Simulation summary

DFT-PBEsol gives a substitutional platinum impurity at the nickel site in hexagonal Mg5Ni (space group P-62m, no. 189) (1 out of 6) a density of states N(E) averaged over approximately E_F ± 0.4 eV of 0.424 states/eV per atom. DFT-HSE06 predicts that a substitutional tantalum impurity at the molybdenum site in rhombohedral Mo3Te4 (space group R-3, no. 148) (1 out of 12) has a substitution energy E_sub of -0.03 eV. r²SCAN+D3(BJ) gives an atomically thin sheet of rhombohedral BaPbI (space group R-3m, no. 166) (2L) (remark: doubtful) a work function of 4.63 eV. BEEF-vdW gives a neutral scandium interstitial in tetragonal Sc5CSe4 (space group I4/m, no. 87) (supercell of 30 atoms) a density of states N(E) averaged over approximately E_F ± 0.4 eV of 0.500 states/eV per atom. DFT-r2SCAN predicts that monoclinic Ga2V2O7 (010) (space group C2/m, no. 12) (d_slab = 4.3 Å) has a maximum local spin moment of 0.828 μ_B. DFT-r2SCAN predicts that a neutral yttrium antisite on the vanadium site in rhombohedral Y2VIr3 (space group R-3m, no. 166) (supercell of 24 atoms) has a mean radial displacement of the defect's first coordination shell (positive outward) of 0.133 Å and a maximum host-atom displacement of 0.146 Å. DFT (LDA) predicts that a neutral P-on-In antisite in InGa2P3 (space group P2) (24-atom cell, from the pure elements) (remark: doubtful: it includes the strain energy of another functional's geometry) has a formation energy of 2.16 eV. HISS predicts that monoclinic Y6BS5 (010) (space group C2/m, no. 12) (d_slab = 11.6 Å) has a work function of 2.23 eV.